Simulation summary

Zr3HfC2N2 in Pmm2, Nb_Zr defect (site 3 of 3), 1 in 12
functional: OFR2
D(E) averaged from about 0.4 eV below to about 0.4 eV above E_F: 0.265 states/eV per atom

Co3NiAu2Cu2N2 in Fmmm
functional: TASK
D(E) averaged from about 0.4 eV below to about 0.4 eV above E_F: 0.473 states/eV per atom
near-E_F spin polarization: -55.84 %
largest single-site spin moment (m_max): 1.773 Bohr magnetons

Hf2Si in I4/mcm, Cu_Hf defect, 25% Cu
functional: LDA
D(E) averaged from about 0.4 eV below to about 0.4 eV above E_F: 0.637 states/eV per atom

Nb5Si3 in Fmmm, Pt_Nb defect (11-fold site), 1 in 20
functional: HSE06
D(E) averaged from about 0.4 eV below to about 0.4 eV above E_F: 0.314 states/eV per atom

Sn6Ru4Y in I-42m, Si_Sn defect (site 1 of 2), 1 in 18
functional: r2SCAN+D3(BJ)
D(E) averaged from about 0.4 eV below to about 0.4 eV above E_F: 0.521 states/eV per atom

NbTi5C3N3 in P3m1, Va_Ti^× defect (site 4 of 5), 48-atom cell
functional: HSE06
D(E) averaged from about 0.4 eV below to about 0.4 eV above E_F: 0.249 states/eV per atom

Ga5AgCa6 in Cmmm, Va_Ca^× defect (next to 2 Ag and 6 Ga), 36-atom cell
functional: HSE06
D(E) averaged from about 0.4 eV below to about 0.4 eV above E_F: 0.416 states/eV per atom

TiFeIrIn in F-43m
functional: LDA
D(E) averaged from about 0.4 eV below to about 0.4 eV above E_F: 0.512 states/eV per atom

Pt2CoZr in P4/mmm, Ir_Pt defect, 1 in 16
functional: PBEsol
D(E) averaged from about 0.4 eV below to about 0.4 eV above E_F: 0.633 states/eV per atom
near-E_F spin polarization: -49.94 %
total magnetic moment per cell: 7.098 Bohr magnetons
largest single-site spin moment (m_max): 0.933 Bohr magnetons

LaZnSi in P63/mmc, neutral Zn vacancy, 24-atom cell
functional: HSE06
D(E) averaged from about 0.4 eV below to about 0.4 eV above E_F: 0.521 states/eV per atom

Cu3Sr2O5 in Cmmm, Lu_Sr defect, 1 in 8
functional: HSE06
D(E) averaged from about 0.4 eV below to about 0.4 eV above E_F: 0.201 states/eV per atom

Zr3N in R-3c
functional: HSE06
D(E) averaged from about 0.4 eV below to about 0.4 eV above E_F: 0.576 states/eV per atom

ZrNi2Ge2 in I4/mmm, Si_Ge defect, 1 in 10
functional: r2SCAN
D(E) averaged from about 0.4 eV below to about 0.4 eV above E_F: 0.618 states/eV per atom

Zr4RhGe in I422, Sn substituting for Ge, 1 in 4
functional: PBEsol
D(E) averaged from about 0.4 eV below to about 0.4 eV above E_F: 1.000 states/eV per atom

Ni4YCaSi4 in Cmmm
functional: r2SCAN+rVV10
D(E) averaged from about 0.4 eV below to about 0.4 eV above E_F: 0.596 states/eV per atom

Ag2PtBa4 in P-1
functional: PBEsol
D(E) averaged from about 0.4 eV below to about 0.4 eV above E_F: 0.617 states/eV per atom

InV4Nb in F-43m, neutral vanadium on the In site, 24-atom cell
functional: HISS
D(E) averaged from about 0.4 eV below to about 0.4 eV above E_F: 0.768 states/eV per atom

Mg2InN in R-3m, neutral Mg vacancy, 28-atom cell
functional: PBEsol
remark: doubtful
D(E) averaged from about 0.4 eV below to about 0.4 eV above E_F: 0.260 states/eV per atom

ordered BaGa1.5Al0.5 in Fmmm, Ba_i^× defect, 24-atom cell
functional: MS1
D(E) averaged from about 0.4 eV below to about 0.4 eV above E_F: 0.507 states/eV per atom

MnGa4Al in I4/mcm, neutral Al-on-Mn antisite, 24-atom cell
functional: MS1
D(E) averaged from about 0.4 eV below to about 0.4 eV above E_F: 0.391 states/eV per atom
near-E_F spin polarization: -15.42 %
total magnetic moment per cell: 4.679 Bohr magnetons
largest single-site spin moment (m_max): 2.066 Bohr magnetons

lacunar spinel AlV4S8 in F-43m, O_S defect (3-fold site), 3.12% O
functional: r2SCAN
D(E) averaged from about 0.4 eV below to about 0.4 eV above E_F: 0.308 states/eV per atom
near-E_F spin polarization: 89.94 %
total magnetic moment per cell: 28 Bohr magnetons
largest single-site spin moment (m_max): 1.694 Bohr magnetons

Zr4NbAu3 in P4/mmm, Hf substituting for Nb, 1 in 4
functional: r2SCAN
D(E) averaged from about 0.4 eV below to about 0.4 eV above E_F: 0.935 states/eV per atom

FeCoAl2 in P4/mmm, Ga substituting for Co, 1 in 8
functional: PBEsol
D(E) averaged from about 0.4 eV below to about 0.4 eV above E_F: 0.865 states/eV per atom
total magnetic moment per cell: 0.000 Bohr magnetons
largest single-site spin moment (m_max): 0.000 Bohr magnetons

Al4Ag5 in I4/mmm, C_i^× defect, 27-atom cell
functional: LDA
D(E) averaged from about 0.4 eV below to about 0.4 eV above E_F: 0.326 states/eV per atom

Ni3CaSi2 in P6/mmm
functional: TM
D(E) averaged from about 0.4 eV below to about 0.4 eV above E_F: 0.555 states/eV per atom

FeMoV2 in P4/mmm, Cu_Fe defect, 1 in 8
functional: PBEsol
D(E) averaged from about 0.4 eV below to about 0.4 eV above E_F: 0.857 states/eV per atom

Hf2Rh in Fd-3m, Ti substituting for Hf (6-fold site), 1 in 16
functional: PBEsol
D(E) averaged from about 0.4 eV below to about 0.4 eV above E_F: 0.978 states/eV per atom

Rh2Ba3O7 in I4/mmm, Va_Ba^× defect (12-fold site), 24-atom cell
functional: PBEsol
D(E) averaged from about 0.4 eV below to about 0.4 eV above E_F: 0.644 states/eV per atom
near-E_F spin polarization: -19.42 %
total magnetic moment per cell: 5.431 Bohr magnetons
largest single-site spin moment (m_max): 0.655 Bohr magnetons

δ-SnAu in P63/mmc
functional: LDA
D(E) averaged from about 0.4 eV below to about 0.4 eV above E_F: 0.332 states/eV per atom

Sr3Pd3Si in P-1, neutral Sr vacancy (next to 6 Pd and 2 Si), 28-atom cell
functional: AM05
D(E) averaged from about 0.4 eV below to about 0.4 eV above E_F: 0.456 states/eV per atom

Sn4Zn3CaSr2 in C222, Ba_Sr defect, 1 in 6
functional: r2SCAN
D(E) averaged from about 0.4 eV below to about 0.4 eV above E_F: 0.249 states/eV per atom

Ag3Pd in Pmmn, Ag_Pd^× defect, 32-atom cell
functional: PBEsol
D(E) averaged from about 0.4 eV below to about 0.4 eV above E_F: 0.280 states/eV per atom